When V_AuV_Al in AlAu (P2₁/m, No. 11) (β = 92°) is calculated with RPBE (remark: the same calculation in r2SCAN missed its lab check on diffusion in compounds), the effective formation energy (stoichiometric crystal at 300 °C) is 1.16 eV. When the Al adatom on Al-terminated θ-CuAl2(211) (most stable bulk-truncated termination) is calculated with RPBE (remark: not checked against measurements; this ideal face wouldn't be stable in equilibrium), the effective formation energy (against the bulk, stoichiometric crystal at 300 °C) is 0.18 eV. When the Si adatom on Si/Zr-terminated CrB-type ZrSi(001) (ideal cut) is calculated with GGA-PBEsol (remark: not checked against measurements; this ideal face wouldn't be stable in equilibrium), the effective formation energy (against the bulk, stoichiometric crystal at 300 °C) is -0.67 eV. We ran GGA-PBEsol on a native Si interstitial in CaSi (Cmcm, No. 63) (remark: not checked against measurements) and found that its effective formation energy (stoichiometric crystal at 300 °C) is 2.44 eV. We ran RPBE on the Al monovacancy on the Al termination of D022-type Al₃Nb(101) (most stable bulk-truncated termination) (remark: not checked against measurements; this ideal face wouldn't be stable in equilibrium) and found that its effective formation energy (against the bulk, stoichiometric crystal at 300 °C) is -0.47 eV. When a single Hf adatom on D022-Al₃Hf(101) with Al termination (most stable bulk-truncated termination) is calculated with RPBE (remark: not checked against measurements; its lowest form is Hf on Al's site plus Al adatom), the effective formation energy (against the bulk, stoichiometric crystal at 300 °C) is 1.34 eV. We ran GGA-PBEsol on substitutional Al on the Zr sublattice paired with a single Zr vacancy in ZrAl₃ (Pm-3m, No. 221) (remark: the same calculation in r2SCAN missed its lab check on diffusion in compounds) and found that its effective formation energy (stoichiometric crystal at 300 °C) is 2.42 eV. We ran RPBE on Al surface vacancy on CuAl(11-1) (C2/m, Al-terminated) (most favorable surface distortion found within the unreconstructed surface's cell, bulk β = 125°) (remark: not checked against measurements; this form of the face wouldn't be stable in equilibrium) and found that its effective formation energy (against the bulk, stoichiometric crystal at 300 °C) is 0.12 eV.